Computed values

| crystal | system | functional | remark | result |
|---|---|---|---|---|
| Cl-terminated α-cristobalite SiO2(101) (4.9 Cl nm⁻²) | etch step (*O)3SiCl + HF(g) + HF(g) → (*O)3SiF + HCl(g) + HF(g) (HF replacing Cl, with a second HF as the proton's relay), 1.63 nm² surface cell | HSE06-D3(BJ)//r2SCAN+rVV10 with a ωB97M-V cluster correction | r2SCAN+rVV10 missed its lab check on barriers | E_act (adsorbed reactants → TS) 1.22 eV; transition-state energy minus the sum of the isolated reactant energies 0.74 eV; Ea,rev (from adsorbed products) 1.70 eV |
| H-terminated Si(100)-(2×1) (one H per dimer atom) | etch step (*Si)2(*SiH)SiH + NF2(g) → (*Si)2(*SiH)Si• + NHF2(g) (NF2• taking H), 1.18 nm² surface cell | HSE06-D3(BJ)//r2SCAN+rVV10 with a ωB97M-V cluster correction | r2SCAN+rVV10 missed its lab check on barriers; semilocal DFT tends to lower or remove radicals' barriers | E_act (adsorbed reactants → TS) 0.68 eV; transition-state energy minus the sum of the isolated reactant energies 0.57 eV; Ea,rev (from adsorbed products) 0.57 eV; overall reaction barrier, taken as the greatest climb from any state to a later one on the energy profile including desorption 0.68 eV |